Computed values

- AlN, Zn_Al–Ge_Al pair, charge +1, spin 1/2, about C1 symmetry, nucleus: Al with 4 N at 1.86 to 1.90 Å, 1.9 Å from the atom with the most spin: HSE06 (remark: the isotropic part lacks core polarization) smallest-magnitude principal value of the ²⁷Al hyperfine tensor -22.6 MHz, principal ²⁷Al hyperfine coupling of second-largest magnitude -25.8 MHz, principal ²⁷Al hyperfine coupling of largest magnitude -26.5 MHz